harmonic transition-state theory on optB88-vdW//rev-vdW-DF2 run on reaction SiCl* + H* → HCl* + Si* on Co(0001) (remark: the same calculation in rev-vdW-DF2 missed its lab check on barriers; the path's real top is probably higher; only an estimate, as no saddle converged) finished: log10 of the site-normalized forward rate constant in s⁻¹ at unit coverages, 200 °C = -6.3, log10 of the site-normalized forward rate constant in s⁻¹ at unit coverages, 300 °C = -2.8, log10 of the site-normalized forward rate constant in s⁻¹ at unit coverages, 400 °C = -0.3, base-10 logarithm of the per-site reverse rate constant in s⁻¹ at 300 °C and unit coverages = 10.4